Within LAK on r²SCAN geometries, P-4m2 GaAlAs2 with 6.8×10²⁰ Be atoms/cm³ occupying 6.25% of the Al positions (ordered alloy, periodically repeated neutral dopants, lattice constants fixed at the undoped r2SCAN values, no SOC) (remark: not checked against measurements) is found to have a height of the valence-band maximum (VBM) above the Fermi energy of 0.187 eV and a Fermi level position below the conduction band minimum of 1.957 eV.